Calculated properties

Nb2RhS6 (space group C2/m), sheet, 2 layers by rVV10 → mean density of states in a window of roughly ±0.2 eV centred on EF 0.310 states/eV per atom
ZrGe (space group Pnma) by DFT-r2SCAN → mean density of states in a window of roughly ±0.2 eV centred on EF 0.227 states/eV per atom
palladium diselenide, (11-20)-cut slab, about 8 Å thick by HISS → mean density of states in a window of roughly ±0.2 eV centred on EF 0.318 states/eV per atom
Ca6O5F (space group C2/m), (010) surface plane, 15.2 Å film by HISS → mean density of states in a window of roughly ±0.2 eV centred on EF 0.097 states/eV per atom
NiAgCu5 (space group I4mm), (100) surface plane, 6.6 Å film by DFT-r2SCAN → mean density of states in a window of roughly ±0.2 eV centred on EF 0.452 states/eV per atom
inverse Heusler Fe2CoSi, (110) surface plane, 7.8 Å film by optB88-vdW (remark: doubtful) → mean density of states in a window of roughly ±0.2 eV centred on EF 0.717 states/eV per atom, degree of spin polarisation around EF -20.84 %
ordered Hf0.25Zr0.5Ti0.25Te2 (space group P2/m), atomically thin sheet, 2 layers by HSE06+D3(BJ) (remark: doubtful) → mean density of states in a window of roughly ±0.2 eV centred on EF 0.155 states/eV per atom
ScCoNiGe2 (space group I-4m2) by DFT-r2SCAN → mean density of states in a window of roughly ±0.2 eV centred on EF 0.472 states/eV per atom, degree of spin polarisation around EF 15.16 %, largest local magnetic moment (spin contribution) 1.014 μB